Q: What does DFT (LDA) give for monoclinic Pd2Co2Fe (C2/m)?
A: The D(E) averaged from about 0.2 eV below to about 0.2 eV above EF is 0.997 states/eV per atom, the spin polarization P close to the Fermi level is -69.61 % and the maximum local spin moment is 2.847 Bohr magnetons.

Q: What does HSE06@PBE give for monoclinic NaO3Cl (P2_1/m)?
A: The theoretical direct gap Eg,dir is 6.862 eV.

Task: estimate the PET-MAD-S 1.6 (machine-learned potential) result for a freestanding sheet of Sn2Ge2S4Te3Se.
Answer: alloy formation energy referenced to the corresponding SnGeS2Se2 and SnGeS2Te2 sheets 4.687 meV per atom

Task: estimate the DFT-PBE result for a substitutional aluminum impurity at the tin site (site 2 of 2) in monoclinic ordered Sn0.2Si0.3Ge0.5 (Cm) (1 in 6).
Answer: ΔE_sub -0.20 eV